Calculated properties

HfCp(NMe2)3 adsorbed on α-cristobalite SiO2(101) with 2.4 OSiMe3 and 2.4 OH per nm² (non-dissociative adsorption, θ = 0.61 nm⁻²) was studied in HSE06-D3//r2SCAN+rVV10 (remark: not checked against measurements; distant slab atoms move, so it may depend on the cell's size; one of several forms of this termination), where its adsorption energy, defined as E(adsorbate/surface) − E(surface) − E(free adsorbate) equals -0.80 eV.